| Crystal | Space group | Functional | Result |
|---|---|---|---|
| C$_6$H$_5$Cl$_3$Se | #2 | r2SCAN+rVV10 | elastic stiffness C45 -0.5 GPa; elastic stiffness C46 0.1 GPa; elastic stiffness C56 0.3 GPa |
| MoPd$_{12}$Sn$_3$ | #123 | DFT (r2SCAN) | modulus of elasticity in shear 67.5 GPa; E 180 GPa; Poisson's ratio σ 0.33; volumetric mass density 11.4 g/cm³; bulk modulus B 176 GPa; Ranganathan–Ostoja-Starzewski anisotropy index 0.21 |